Simulation summary

formula & system & functional & remark & result \\
\hline
Cu_W substitutional defect at the coincidence-site interface of tetragonal-phase WSi2(110) and Ta-terminated WC-structured TaN(0001) & area per solute 0.71 nm², supercell with 4:9 surface cells, rotation angle 0.2°, in-plane strains in TaN of 3.1% and 2.3% & r2SCAN & not checked against measurements; an idealized interface, with no sites tried inside the TaN & segregation energy from a substitutional site in bulk WSi2 (negative if bound) (most stable site) -2.44 eV \\
Mg_Si substitutional defect at the (112) symmetric [1-10]-tilt grain boundary in C11b WSi2 & Γ = 1/0.82 atoms/nm² & RPBE & not checked against measurements; the solute relaxes over 1 Å off that site & segregation energy from a substitutional site in bulk WSi2 (negative if bound) (most stable site) -0.55 eV \\
Ru substituting for W at the coincidence interface of tetragonal WSi2(110) with Ti-terminated TiN(111) & solute at the most open of the W sites, 0.71 nm² of interface per solute, matching 4:9 surface unit cells, rotated 0.2°, TiN at 1.2% and 0.4% strain & r2SCAN & not checked against measurements; an idealized interface, with no sites tried inside the TiN & segregation energy from a substitutional site in bulk WSi2 (negative if bound) -1.24 eV \\